ordinary C–C bond in the vicinity of the interface of SiO₂ with the polar surfaces of 4H-SiC (model 4), 1.1 Å into the 4H-SiC from interface 1, the Si face, (0001), of 4H-SiC against SiO2, at a site bonded to 1 C + 3 Si by TASK (remark: one site in one model; one charge is only metastable; the same calculation in HSE06 missed its lab check) -> 0/-1 CTL referenced to the 4H-SiC VBM 3.89 eV, 0/-2 CTL referenced to the 4H-SiC VBM 3.61 eV, -1/-2 CTL referenced to the 4H-SiC VBM 3.33 eV